r2SCAN+rVV10 run on low-density amorphous SiO2, one HF molecule, bottleneck of one cell, ring = 11 Si + 11 O, d(bottleneck center–nearest atom) = 2.4 Å in the unperturbed host, guest–host d_min = 1.67 Å for H···O (remark: the glass is a bond-switching model; one of the path's saddles is unconfirmed, so the barrier may be too low) finished: hop length = 4.2 angstrom, maximum net host-atom displacement Δr_max for the jump = 0.1 angstrom, hopping barrier for that one jump from its shallower minimum, using coarser settings = 0.19 eV, diffusion barrier of that individual hop from its more stable site, with coarser settings = 0.24 eV